r2SCAN on r2SCAN+rVV10 geometries gives the reaction Si-O + H2 → Si-H + H-O of one molecule with one Si-O bond in amorphous SiO2 (at one 1.63 Å bond picked as typical, with the attacked Si bonded to 4 O, and the leaving O to 2 Si at an angle of 128° to the bond) (remark: barely checked against measurements; a learned potential made the glass; probably about 0.2 eV too low, to judge by coupled cluster on molecules) a relative TS energy ΔETS (w.r.t. the gas-phase reactant and guest-free glass) of 2.62 eV and a barrier to reaction from the molecule's energetically most favourable state beside the bond of 2.67 eV.
transition-state theory on optB88-vdW//r2SCAN+rVV10 predicts that the reaction Hf(NEtMe)4 → C12H31HfN4* + H* (by C-H scission; Hf(NEtMe)4 = tetrakis(ethylmethylamido)hafnium) at a full inhibitor layer of butylphosphonic acid (bound by BuPO3H2 → PC4H10O3* + ½ H2; 5.4 per nm²) on bare W(110) (1.48 nm² cell, gas at 10 Pa) (remark: not checked against measurements; from a constrained structure, not a true saddle; the final products' energy is unknown; with estimated vibrations) has a log10 of the site-normalized net reaction rate in s⁻¹ at 150 °C, with competing channels neglected of -91.9, a log10 of the site-normalized net reaction rate in s⁻¹ at 250 °C, with competing channels neglected of -75.8 and a log10 of the site-normalized net reaction rate in s⁻¹ at 350 °C, with competing channels neglected of -64.7.